Calculated properties

crystal & symmetry & system & method & IP [eV] \\
\hline
cubic RbBaHgBi & F-43m, No. 216 & (110) facet, 8.9 Å film & DFT (r2SCAN) & 2.9 \\
orthorhombic MgCd2S3 & Cmc2_1, No. 36 & (010) facet, 7.1 Å film & WC & 6.1 \\
trigonal InGeTe3 & P-31m, No. 162 & free-standing 2D crystal, 2 layers & DFT (r2SCAN) & 5.5 \\
Al2BAs3 & - & thin (010)-oriented layer, about 11 Å thick (on the ordered crystal's own axes) & hybrid DFT (HSE06) & 5.1 \\